Simulation summary

According to PBEsol with a finer k-mesh on r2SCAN+rVV10 geometries, a KNbO₃(001) thin-film capacitor (polar tetragonal P4mm phase) with Ru-terminated RuAl(001) electrodes at zero bias (short circuit) (16 cation planes thick, ending in NbO2 below and KO above, CsCl-type RuAl strained to fit the film, abrupt single-domain model, at the top electrode) (remark: the same calculation in r2SCAN+rVV10 missed its lab check; the electrode is strained by up to 5.8%; sensitive to the k-mesh; carriers spilled into the film in r2SCAN+rVV10, so barriers and fields reflect a pinned band edge, not the interface; includes any change in the interface's bonding) has a change in electron Schottky barrier height on polarization reversal (P away from minus toward the electrode) of 0.27 eV. According to r2SCAN meta-GGA, the recoil ejection of H from the surface of SiO₂ α-cristobalite (101) with 4.9 Q3 silanols per nm², subsequently modified by adding 3.7 HCl per nm² (kick along the outward normal to the H atom and not to its ligands, which has 1 H-Cl bond to the surface or its ligands and lies 0.40 Å below the highest atom, 1.63 nm² cell at 0 K) has a length of its H-Cl bond to the surface or its ligands (before the kick) of 1.37 Å, a Bader effective charge of the struck hydrogen atom before momentum transfer of 0.41 e and a mean Bader charge on the bonded Cl neighbors before the kick of -0.48 e. According to PBEsol ΔSCF on HSE06 geometries, an O atom (bonded to 2 Zr at 2.06 to 2.22 Å and 2 Hf at 2.11 to 2.38 Å; 2.7 Å from the defect's centre; 2.9 Å into the orthorhombic Hf0.5Zr0.5O2 from the interface) at an O vacancy (charge +2; 4.5 Å into the orthorhombic Hf0.5Zr0.5O2 from the interface) in a stack of o-Hf₀.₅Zr₀.₅O₂(100) on a-SiO₂ (remark: atoms' shifts narrowly missed their lab check; one small model of the interface; the alloy is an ordered stand-in) has an O 1s CLS referenced to the mean line inside the orthorhombic Hf₀.₅Zr₀.₅O₂ without the defect of 0.62 eV, an O 1s shift, initial-state part, relative to the mean line inside the defect-free orthorhombic Hf₀.₅Zr₀.₅O₂ of 0.55 eV and a final-state contribution to the O 1s core-level shift relative to the average line inside defect-free orthorhombic Hf₀.₅Zr₀.₅O₂ of 0.07 eV. At the DFT (PBEsol) level, the band of the Ga-O stretch of OH bonded to Ga (the lower in wavenumber of 2 such; one mode per cell) at the reacting site before the step O-GaMe2* + H2O → O-GaMe(OH)* + CH4 (earlier: GaMe3 binds at O-H and loses Me as CH4) on amorphous InGaZnO₄ surface with 6.9 OH groups per nm² (1.2 nm² supercell) (remark: such values missed their lab check in r2SCAN+rVV10; one small patch, and a learned potential made the glass; noisy force constants) shows a harmonic frequency of 606 cm⁻¹. According to HSE06-D3(BJ)//r2SCAN+rVV10 with a CCSD(T) cluster correction, the etch step (*Si)3CH + Cl(g) → (*Si)3C• + HCl(g) (Cl• taking H) on 4H-SiC(0001̄) with one H on each top C atom (surface unit cell of 0.98 nm²) (remark: not checked against measurements; on the hexagonally stacked one of this polytype's two terraces; without the halogen atom's spin-orbit coupling) has a ΔE (separated reactants → separated products) of 0.02 eV. According to PBEsol on HSE06 geometries, aluminum replacing silicon adjacent to phosphorus replacing silicon (Al(Si)–P(Si)) in zircon (ZrSiO₄) (charge +1, spin 1/2, about Cs symmetry, nucleus: Si with 4 O at 1.62 to 1.63 Å, 3.54 Å from the atom with the most spin, mean of 2 alike) (remark: the isotropic part lacks core polarization) has a ²⁹Si isotropic hf coupling (Axx + Ayy + Azz)/3 of 2.04 MHz and a silicon-29 dipolar hyperfine coupling constant (A∥ − A_iso)/2 of -0.17 MHz. At the r2SCAN + T-matrix and Boltzmann transport level, Te on C's site in C (Fd-3m) (charge +1, 1 unpaired electron, no free-carrier scattering) (remark: this method missed its lab check on dopants that give free carriers; leaves out scattering by the defect's spin or reorientation; rough, as it's largely extrapolated to long waves) shows a phonon heat conductivity for 1 × 10²¹ defects per cubic centimeter at 300 K of 83.4 W/m·K. At the RPBE//rev-vdW-DF2 level, the reaction Ru(PhEt)(chd)* → Ru(PhEt)* + chd* on Ru(10-11) (PhEt: ethylbenzene, chd: 1,3-cyclohexadiene) (remark: only an estimate, as no saddle converged) shows an ETS relative to the gas-phase reactant of 3.17 eV.